- the reaction HF* → F* + H* on Al-terminated D023-ZrAl3(110): r2SCAN+rVV10//rev-vdW-DF2 (remark: not checked against measurements) energy change of the surface reaction, each species adsorbed on its own -2.02 eV
- reaction CH2C(C)CH* → CH2CC* + CH* on Al/Cu-terminated η2-CuAl(001) (axes b < c < a): optB88-vdW//rev-vdW-DF2 (remark: not checked against measurements) energy change of the surface reaction, each species adsorbed on its own -0.14 eV
- hydroxylated (101) surface of α-cristobalite SiO2 with 4.9 single silanol groups nm⁻², etch step (*NH)3SiF + HF(g) + NH3(g) → (*NH)2SiF2 + *NH2 + NH3(g) (HF breaking the Si-N back bond, with NH3 as the proton's relay; NH in place of three of the site's O neighbours), 1.63 nm² surface cell: RPBE//r2SCAN+rVV10 (remark: not checked against measurements) overall reaction energy, separated reactants to separated products 0.11 eV, ΔE_rxn (separated reactants → separated products, most favourable site found) -0.31 eV, final-state energy before desorption, relative to the separated reactants -0.24 eV, energy to desorb the gaseous product 0.35 eV
- hydroxylated monoclinic ZrO2(-111), with 4.5 bridging OH per nm², reaction O-Zr(NMe2)3* → O-ZrH(NMe2)2* + MeN=CH2 (β-hydride elimination; following O-H* + Zr(NMe2)4 → O-Zr(NMe2)3* + HNMe2; the grafted Zr is bonded to two O of the surface), 1.33 nm² cell: rev-vdW-DF2//r2SCAN+rVV10 (remark: not checked against measurements) reaction energy to the separated products 2.41 eV, ΔE_rxn,sep at the best site found 2.08 eV, reaction energy with the products still adsorbed 1.66 eV, energy of desorption of the volatile reaction product 0.75 eV
- non-crystalline ZnSnO3, reaction Sn-O + H2O → Sn-OH + H-O of one molecule with one Sn-O bond, single representative site, r(Sn–O) = 2.03 Å, 6 O on the attacked Sn, 1 Zn + 2 Sn on the leaving O, angles to the bond 106°/128°: r2SCAN+rVV10 (remark: this method missed its lab check on reaction energies; a learned potential made the glass; other bonds change too; the search is unsure in glasses with a metal; the molecule falls apart with no barrier; the attacked bond doesn't fully break) overall reaction energy from the free gas molecule and guest-free glass to the product (negative if downhill) 0.57 eV
- clean AlN(0001) surface with aluminum adatoms in a (2×2) arrangement, reaction AlCl3(g) → AlCl2* + Cl* (dissociative adsorption; AlCl2 goes to the Al adatom and Cl to the Al rest atom) at an adatom and the nearest rest atom (bare Al and bare Al), 1.00 nm² surface cell: rev-vdW-DF2//r2SCAN+rVV10 (remark: not checked against measurements; one fragment hasn't reached its own site; other bonds change too) energy of reaction, from isolated reactants to product -3.08 eV
- the reaction SiF3CH3* → CH3* + SiF3* on Pt(111): optB88-vdW//rev-vdW-DF2 (remark: not checked against measurements) energy change of the surface reaction, each species adsorbed on its own -0.76 eV
- Si(110), with one F on each top Si atom, etch step F(g) → F (on its neighbour Si), with the surface's Si-Si parted (the first reaction of F• near the Si-Si chain bond of (*Si)(*SiF)2SiF), 1.25 nm² cell: r2SCAN+rVV10 (remark: not checked against measurements) reaction energy referenced to the separated reactants -3.58 eV
- splitting of SiCl(CH3)3* into co-products SiCl(CH3)2* and CH3* on the (110) face of tungsten: optB88-vdW//rev-vdW-DF2 (remark: not checked against measurements) energy change of the surface reaction, each species adsorbed on its own -1.04 eV
- clean InN(0001) surface with indium adatoms in a (2×2) arrangement, reaction Si2H6(g) → SiH3* + SiH3* (dissociative adsorption; SiH3 goes to the In adatom and SiH3 to the In rest atom) at an adatom and the nearest rest atom (bare In and bare In), 1.30 nm² surface cell: r2SCAN+rVV10 (remark: not checked against measurements; its electronic state is in doubt) energy of reaction, from isolated reactants to product -0.86 eV
- bare InAs(110), etch step *AsH2 + *AsH → *As + AsH3(g) (AsH3 forming from AsH2 and a neighbouring AsH; once the site has reacted with 3 HBr), 1.57 nm² cell: r2SCAN+rVV10 (remark: not checked against measurements; other bonds change too; the initial surface may have a lower form) reaction energy (to separated products), optimal site found 0.41 eV
- reaction Ni(iPr-dad)2* → Ni(iPr-dad)* + iPr-dad* on Ni/Si-terminated NiSi(010) (axes b < a < c), iPr-dad: 1,4-diisopropyl-1,4-diazabutadiene: rev-vdW-DF2 (remark: this method puts whole depositions too far uphill; the surface itself rearranges) energy change of the surface reaction, each species adsorbed on its own -2.60 eV
- bare rutile SnO2(110), ligand transfer O* + NbF5 → O-NbF4* + F*, which hands F to a top Sn atom (originally bonded to 5 O), 1.29 nm² cell: RPBE//r2SCAN+rVV10 (remark: not checked against measurements; sensitive to the slab's thickness; the ligand ends on another atom) reaction energy referenced to the separated reactants -0.73 eV
- reaction Ni(tmeda)Cl2* + Al(C2H5)3* → Ni(tmeda)Cl* + Al(C2H5)3Cl* on Al-terminated NiAl(100), tmeda: tetramethylethylenediamine: r2SCAN+rVV10//rev-vdW-DF2 (remark: this method puts whole depositions too far uphill) energy change of the surface reaction, each species adsorbed on its own -0.13 eV
- otherwise clean GaSb(110), reaction SiH3* → SiH2* + H* (decomposition of an adsorbed fragment; the group's H moves to a surface Ga atom that is two bonds from its site, and its Si atom bonds to a surface Sb atom that is bonded to its site) at two bonded surface atoms (Ga-SiH3 and Sb-H), 1.58 nm² cell: RPBE//r2SCAN+rVV10 (remark: not checked against measurements) energy of the products relative to the reactants 0.84 eV, ΔE to the best-site product found 0.77 eV
- the reaction AlH(CH3)2* → AlH(CH3)* + CH3* on Al/Sc-terminated Al3Sc(111) precovered with 2.5 (MeCp) per nm², 2.03 nm² cell: RPBE//rev-vdW-DF2 (remark: this method puts whole depositions too far uphill; the surface itself rearranges; the layer rearranges into a higher form than its reference, and a lower one may exist; may include a further rebuilding of the surface) energy change of the surface reaction, each species adsorbed on its own -0.07 eV